Task: estimate the LAK on r²SCAN geometries result for AlN (space group P63mc) with 1.39% C occupancy of the Al sites (6.7×10²⁰ C atoms per cm³) (neutral dopant array, unrelaxed cell (undoped r2SCAN lattice), site symmetry m, SOC off) (remark: not checked against measurements; another form is close in energy, and other methods may prefer it; one dopant per cell can't show mixed charge states).
Answer: number of free charge carriers in the host bands per impurity atom 0.00

Q: What does TASK on r²SCAN geometries give for 4H-SiC (P63mc) with Pb on 6.25% of the Si sites (3.0×10²¹ cm⁻³) (periodic array of neutral dopants, site beside 4 C (hexagonal), at the undoped r2SCAN lattice, site symmetry 3m, no spin-orbit coupling) (remark: not checked against measurements; another form is close in energy, and other methods may prefer it)?
A: The number of free charge carriers in the host bands per impurity atom is 0.00.

Task: estimate the HSE06 on r²SCAN geometries result for arsenic-doped InP (F-43m) with a dopant concentration of 6.1×10²⁰ atoms/cm³ (3.12% of the phosphorus replaced) (periodic dopant array, charge state q = 0, cell fixed to the undoped r2SCAN+rVV10 lattice, no SOC) (remark: not checked against measurements).
Answer: number of free charge carriers in the host bands per impurity atom 0.00, computed undoped host band gap 1.393 eV and computed gap between occupied and unoccupied bands of the doped supercell at the sampled k-points 1.376 eV

Q: What does r2SCAN give for MgZnO₂:Sn (space group Pmc2₁) with Sn substituting 12.5% of Mg, [Sn_Mg] = 2.6×10²¹ cm⁻³ (ordered alloy, neutral dopants in a periodic supercell, undoped r2SCAN lattice parameters, without SOC) (remark: not checked against measurements; the host is distorted throughout the cell; one dopant per cell can't show mixed charge states)?
A: The number of free charge carriers in the host bands per impurity atom is 0.00.

Q: What does LAK on r²SCAN geometries give for thallium-doped 3C-SiC (F-43m) with [Tl_Si] = 7.6×10²⁰ cm⁻³ (1.56% of that sublattice) (neutral dopants in a periodic supercell, undoped r2SCAN lattice parameters, without SOC) (remark: not checked against measurements; one dopant per cell can't show mixed charge states)?
A: The number of free charge carriers in the host bands per impurity atom is 0.00.

Q: What does LAK on r²SCAN geometries give for 4H-SiC (P63mc) doped with sulfur to 1.3×10²¹ cm⁻³ (2.78% of the silicon sites) (supercell with periodic neutral dopants, hexagonal site, 4 nearest-neighbour C, lattice vectors of the undoped host (r2SCAN), site symmetry m, scalar-relativistic (no SOC)) (remark: not checked against measurements; another form is close in energy, and other methods may prefer it; one dopant per cell can't show mixed charge states)?
A: The number of free charge carriers in the host bands per impurity atom is 0.00.

Task: estimate the HSE06 on r²SCAN geometries result for MgZnO₂:Si (space group Pmc2₁) with Si substituting 12.5% of Zn, [Si_Zn] = 2.6×10²¹ cm⁻³ (chemically ordered alloy, neutral supercell dopants, host r2SCAN lattice constants, m site symmetry, SOC neglected) (remark: not checked against measurements; the host is distorted throughout the cell; one dopant per cell can't show mixed charge states).
Answer: number of free charge carriers in the host bands per impurity atom 0.00

Task: estimate the r2SCAN result for heavily thallium-doped AlN (P63mc, 2.78% of the aluminum replaced, 1.3×10²¹ dopant atoms/cm³) (neutral dopants in a periodic supercell, undoped r2SCAN lattice parameters, without SOC) (remark: not checked against measurements).
Answer: number of free charge carriers in the host bands per impurity atom 0.00